compound & case & method & remark & unit-cell edge length a [Å] & unit-cell dimension along the c axis [Å] \\
\hline
wurtzite AlN with Zn on 16.7% of the cation sites and Hf on 16.7% of the cation sites & (0001) film at -1% biaxial strain, one quasi-random Al32Zn8Hf8N48 cell & GGA-PBEsol & not checked against measurements & 3.187 & 5.103 \\